crystal; symmetry; case; method; remark; result
Co4Fe3Pd; Pm; -; GGA-PBEsol; -; formation energy per atom 0.06 eV/atom
MgN2V; P63/mmc; on the lattice of MgMoN2; r²SCAN+SOC; -; net spin moment 0.24 Bohr magnetons per atom
CoF6W; R-3; -; CHGNet 0.3.0 (machine-learned potential); -; "elastic constant C44 18.20 GPa; Poisson's ratio from the Hill-averaged bulk and shear moduli 0.335; speed of sound (longitudinal, polycrystalline) 3.015 km/s; aggregate shear-wave velocity V_S 1.503 km/s; elastic Debye temperature θ_D 205.9 K"
C16H22N2O4S; P1; at 2 GPa; HISS; -; computed E_g 2.36 eV
C9H9ClN2O2; P-1; +1.6% biaxial strain in the (001) plane; LDA; -; hole effective mass (harmonic mean over directions) 2.556 m₀
TiFe4Ir; F-43m; +2.4% uniaxial strain along [001]; GGA-PBEsol; doubtful; "magnetocrystalline anisotropy energy E_MCA (positive favors an easy axis) -0.047 meV atom⁻¹; E_MCA/V (easy axis positive) -0.630 MJ/m³"
HfNb2P; Cmcm; +4.5% biaxial strain in the (001) plane, other dimensions held; r²SCAN; -; "avg. NN distance r_NN 2.664 Å; minimum first-shell coordination distance d_min of Nb 2.598 Å; first-shell Nb bond distance (max.) 3.271 Å"
TiCuB; Cmcm; -; PET-OMat-S (machine-learned potential); -; "Hill shear modulus 130.7 GPa; E_Hill 315.4 GPa; structural energy difference relative to the P-3m1 form -143.6 meV atom⁻¹; Poisson's ratio from the Hill-averaged bulk and shear moduli 0.207; speed of sound (longitudinal, polycrystalline) 7.570 km/s; aggregate shear-wave velocity V_S 4.602 km/s"
TaMn2B4; Immm; -; WC; -; net spin moment 0.53 Bohr magnetons per atom
ordered Ta0.5Nb0.5RuNi2; Pmm2; -; r²SCAN; -; average volume per atom 12.9 Å3/atom
C18H8N4O2; P21/c; at 4 GPa; rVV10; -; lowest zone-centre optic mode frequency (negative when imaginary) 44.20 1/cm
SrLa2FeO5; I4/mcm; -; PBE+U; -; average volume per atom 15.4 Å3/atom
ordered Hf0.75Ti0.25TaSi; Amm2; -1% biaxial strain in the (001) plane; r²SCAN+SOC; -; electronic DOS in a window of about ±0.4 eV centered on the Fermi energy 0.506 states/eV per atom
FePd3Pt5; Imm2; spins alternating (001) planes; r²SCAN; -; average volume per atom 14.9 Å3/atom
CuEu; P63/mmc; -; HSEsol; -; computed E_g 0.00 eV
Hg4Se3S; Cc; -; rev-vdW-DF2; -; average volume per atom 26.6 Å3/atom
Cu2Ga2La3; C2/m; -; r²SCAN+SOC; -; electronic DOS in a window of about ±0.2 eV centered on the Fermi energy 0.759 states/eV per atom
CrMg5Ni2O8; P4/mmm; -; r²SCAN; -; "cell parameter a 4.230 Å; unit cell dimension c 8.354 Å; crystal density 4.653 g/cm^3; avg. NN distance r_NN 2.061 Å"
Fe2Te3Tl; Cmcm; -; MACE-MPA-0 (machine-learned potential); -; formation energy per atom -0.08 eV/atom
Al3P3S3Sc2; Pmm2; -; r²SCAN; -; "crystal density 2.293 g/cm^3; avg. NN distance r_NN 2.338 Å; cell parameter a 3.934 Å; b-axis lattice constant 12.07 Å; unit cell dimension c 5.489 Å; average of the 4 shortest interatomic distances from the Sc site 2.477 Å"
LiGe2; R-3m; +2% uniaxial strain along [0001]; GGA-PBEsol; -; "electronic DOS in a window of about ±0.2 eV centered on the Fermi energy 0.346 states/eV per atom; mean Fermi speed 7.486 10⁵ m/s; E(ε) − E(0) 1.035 meV atom⁻¹; tension-positive uniaxial stress 0.880 GPa"
CuGeIn2O5; P3m1; -; r²SCAN+rVV10; doubtful: the cells may be in different spin or electronic states, so their differences needn't come from the stated change; electronic DOS in a window of about ±0.2 eV centered on the Fermi energy 0.374 states/eV per atom
AuCo4Cu5Hf6; Amm2; at 4 GPa; GGA-PBEsol; -; average volume per atom 14.8 Å3/atom
NiSe4W; P2/c; -0.75% uniaxial strain along [100]; r²SCAN; -; computed E_g 0.00 eV